Calculated properties

rock-salt scandium monoselenide (No. 225), at: L
functional: PBEsol, harmonic
lowest Γ-point optical phonon frequency (PBEsol, negative if imaginary): 246 cm^-1
PBEsol wavenumber of the highest mode at q = 0 with no LO-TO correction: 246 cm^-1
lowest phonon frequency at cell-doubling q-points (PBEsol, negative if imaginary): 54 cm^-1
most negative phonon frequency (PBEsol, 0 if no imaginary modes): 0 cm^-1
maximum phonon frequency (PBEsol): 251 cm^-1
average phonon frequency (PBEsol): 159 cm^-1

Li₂AgCd intermetallic (No. 225)
functional: r2SCAN
average volume per atom: 16.5 Å^3/atom

bismuth mercury fluoride BiHg₂F₅ (No. 38)
functional: HSE06
calculated smallest direct gap: 4.59 eV

cubic CaTiO3 (Pm-3m)
functional: HSE06
formation enthalpy: -3.22 eV atom⁻¹
expt.: CaTiO3 (monoclinic): formation enthalpy -1662 kJ/mol

AlTaO4 (P2/c)
functional: r2SCAN
remark: without LO-TO splitting
top zone-centre optical mode: 862 cm^-1

lutetium sulfide Lu₂S (No. 164)
functional: isotropic Eliashberg theory in PBEsol
superconducting critical temperature Tc from the isotropic Eliashberg equations: 0.0 K

strontium magnesium arsenide SrMg₂As₂ (No. 164)
functional: a calculation of masses (PBEsol's bands fitted to HSE06's, without spin-orbit coupling)
assured electron DOS mass mde calculated with the HSE06 hybrid functional: 1.33 mₑ
HSE06-calculated limited DOS effective mass of electrons: 1.33 mₑ

cesium bismuth selenide CsBi₃Se₅ (No. 62)
functional: HSE06
calculated smallest direct gap: 1.66 eV

MgGa2Br8 (C2/m)
functional: r2SCAN+rVV10
highest zone-centre vibrational wavenumber excluding the longitudinal-optical (LO) shift: 309 cm^-1
ν (strongest Raman line): 205 cm^-1
Raman scattering efficiency of the strongest peak above 50 cm⁻¹: 361.0 10⁻⁹ per cm and steradian
total Raman dS/dΩ (non-LO modes with ω > 50 cm⁻¹): 848.1 10⁻⁹ per cm and steradian
contribution of the strongest Raman mode to the total peak area above 50 cm⁻¹ (without longitudinal optical modes): 43 %

Mg4Al4Si3 (Immm), wavelength: 300, thickness: 10
functional: PBEsol
lowest plasma energy ħω_p over all polarisations: 6.66 eV
R(300 nm): 84 %
plasmonic figure of merit −ε′/ε″ at 300 nm: 2.80
lightness index L*: 89
a* (+ red, − green): 0.00
b*: -5

chromium sulfide bromide (CrSBr) (No. 109)
functional: r2SCAN+rVV10
average electron effective mass: 0.88 mₑ

cesium tin oxide Cs₂Sn₂O₃ (No. 4)
functional: r2SCAN
net magnetic moment μ: 0.00 Bohr magnetons per atom

MgSbAs (No. 24)
functional: HSE06
average volume per atom: 27.1 Å^3/atom

cesium silver aluminum arsenide Cs₂AgAlAs₂ (No. 72)
functional: r2SCAN+rVV10
formation enthalpy: -0.58 eV atom⁻¹

Ti₂AuBe₂ intermetallic (No. 127), element: Au
functional: r2SCAN, harmonic
r2SCAN wavenumber of the lowest Γ-point optical phonon (negative when imaginary): 82 cm^-1
highest Γ-point phonon frequency without LO-TO splitting (r2SCAN): 610 cm^-1
r2SCAN frequency of the softest cell-doubling mode (imaginary shown as negative): -48 cm^-1
most negative vibrational frequency with the r2SCAN meta-GGA (0 if all frequencies are real): -48 cm^-1
highest phonon frequency calculated with r2SCAN: 610 cm^-1

AgRb₂AsCl₆ (No. 225)
functional: r2SCAN+rVV10
net magnetic moment μ: 0.00 Bohr magnetons per atom